Calculated properties

Compound  System  Functional  Remark  Co-adsorption energy of both molecules before reaction (negative if bound) [eV]
a-SiO2 (4.1 Si-CH3/nm²)  etch step (*O)2Si(CH3)2 + HF(g) + H2O(g) → (*O)2SiF(CH3) + CH4(g) + H2O(g) (HF replacing CH3, with H2O as the proton's relay), at the Si that starts bonded to O at 1.64, O at 1.65, C at 1.84 and C at 1.85 Å, whose 1.85 Å bond breaks, 1.45 nm² cell  HSE06-D3(BJ)//r²SCAN+rVV10  not checked against measurements; one patch of a glass that a learned potential made; one site of one small amorphous model  -1.06